Crystal; Case; Method; Remark; Harmonic wavenumber [cm-1]; Harmonic wavenumber with D in place of H [cm-1]
(101)-oriented alpha-cristobalite SiO₂ with 4.9 Q3 Si-OH surface sites per nm²; "band of the Mo-Cl stretch of Cl bonded to Mo (mixed with the skeletal bend at Mo bonded to Cl and three O; one mode per cell) at the reacting site after the step O-SiMe3* + MoO2Cl2 → O-MoO2Cl* + SiMe3Cl (earlier: SiMe3(NMe2) binds at O-H and loses NMe2 as HNMe2), 1.6 nm² supercell"; r²SCAN+rVV10; "such values missed their lab check in r2SCAN+rVV10; the product may have lower forms; less sure, as it couples to atoms that were held"; 426; 418